| crystal | case | theory | remark | C-13 A_iso for the atom with the most unpaired spin in the 0 charge state [MHz] |
|---|---|---|---|---|
| C dangling bond (backed by three Si, a C adatom over a second-layer C) near the interface of nitrided SiO2 on the polar faces of 4H-SiC | 0.4 Å into the amorphous SiO2 from interface 1, the Si face, (0001), of 4H-SiC against nitrided SiO2 | HSE06 | one site in one model; this method missed its lab check | 211.3 |